DFT results

trigonal CoNiAsSb(11-20) in P3m1, #156, film 7.4 angstroms in thickness; DFT (PBE); electronic density of states near the Fermi level (within about 0.2 eV) 0.787 states/eV per atom
TiAl4, (001) film, about 10 Å thick ({310} on the underlying cubic axes), with Ni for the outermost Al; PBE+rVV10L; electronic density of states near the Fermi level (within about 0.2 eV) 0.829 states/eV per atom
tetragonal PdIn2 in I4/mmm, #139; r2SCAN meta-GGA; electronic density of states near the Fermi level (within about 0.2 eV) 0.232 states/eV per atom; average band velocity magnitude at E_F 11.87 10⁵ m/s
orthorhombic TiSnSe4 in Pmn2_1, #31, 2D sheet, 1L; rVV10; electronic density of states near the Fermi level (within about 0.2 eV) 0.240 states/eV per atom